Compound; Space group; Functional; Remark; Density [g/cm³]; experiment
C14H16Ag2F6N6O8S2; C2/m, no. 12; r2SCAN+rVV10; -; 2.26; -
IrCrCuO6; P-31c, no. 163; r2SCAN meta-GGA; -; 7.31; -
AlMnBa2S5; Cmc2_1, no. 36; r2SCAN+rVV10; -; 3.93; -
PdIn6; P4/mmm; r2SCAN meta-GGA; elastically unstable; 7.69; -
Bi5Ca; Cmmm, no. 65; r2SCAN+rVV10; -; 9.74; -
Tb2Os3Si5; P4/mnc; r2SCAN meta-GGA; -; 10.5; -
Pb2O2HI; C2/m, no. 12; r2SCAN+rVV10; -; 6.38; -
SnIn3S6; P2_1/m, no. 11; r2SCAN+rVV10; elastically unstable; 5.04; -
Sc3VC4; Immm; r2SCAN meta-GGA; -; 4.16; -
InPd4Sr2Sb3; P-4m2, no. 115; r2SCAN meta-GGA; -; 7.74; -
Sr2ScTiO6; C2/m; r2SCAN meta-GGA; -; 4.73; -
NiMoTi4; P4/mmm, no. 123; r2SCAN meta-GGA; -; 6.25; -
CeAu4Si2; Cmmm; r2SCAN meta-GGA; -; 12.4; -
Ga4Cu2Mg; C2/m, no. 12; r2SCAN meta-GGA; elastically unstable; 6.45; -
LaAgC2O6; C2/c, no. 15; r2SCAN meta-GGA; elastically unstable; 4.44; -
PtNi3; Pmm2, no. 25; r2SCAN meta-GGA; -; 12.8; -
ZnCu3F7; R3m, no. 160; r2SCAN meta-GGA; -; 4.22; -
NaTa3N5; Cmcm; r2SCAN meta-GGA; -; 9.98; -
GaBiO3; P4mm, no. 99; r2SCAN meta-GGA; -; 8.46; -
MgY2Sr; P4mm, no. 99; r2SCAN meta-GGA; -; 3.42; -
In4ZrY3; P4/mmm, no. 123; r2SCAN meta-GGA; elastically unstable; 6.68; -
Pd9CoCr2; P4/mmm, no. 123; r2SCAN meta-GGA; -; 10.6; -
lacunar spinel Nb4GaS8; -; r2SCAN meta-GGA; -; 4.59; -
cubic double perovskite WMnSr2O6; -; r2SCAN+U; -; 6.48; density = 6.59 g/cm³ (cubic, (NH4)3FeF6 type, calculated from lattice constant)
Co6MgLa12; Im-3, no. 204; r2SCAN meta-GGA; -; 6.32; -
Zr3Cd3AgF20; P6_3/m, no. 176; r2SCAN meta-GGA; -; 4.49; -
TiFeO3; P1, no. 1; r2SCAN+U; -; 4.74; TiFeO3 (ilmenite, R-3): density = 4.7 g/cm³ (from specific gravity)
BiWO2; R-3m; r2SCAN+U; -; 10.7; -
Zn3PrP3; P6_3/mmc, no. 194; r2SCAN meta-GGA; -; 5.04; -
Ga3Zn13; Amm2, no. 38; r2SCAN meta-GGA; elastically unstable; 6.39; -
CuSrSb2; P4/nmm, no. 129; r2SCAN+rVV10; -; 6.33; -
AlNiSc4; F-43m, no. 216; r2SCAN meta-GGA; -; 3.63; -